- body-centered cubic vanadium(0001) surface, 10.6 Å film: HISS (remark: doubtful: it includes the strain energy of another functional's geometry) surface energy 2.8 J/m² [lab value: V (bcc, Im-3m): mean surface energy 2.5 J/m²]
- ordered MgSn0.5Ge0.5N2 (Pc): r²SCAN volume 13 Å³ per atom
- ordered AlP0.4As0.4Sb0.2(010) surface (Cm), 8.0 Å film: WC ionization potential 5.3 eV
- KCuHfS3 (Cmcm), neutral hafnium on the copper site, 36-atom cell, from the pure elements: HSE06 (remark: doubtful: it includes the strain energy of another functional's geometry) formation energy 1.2 eV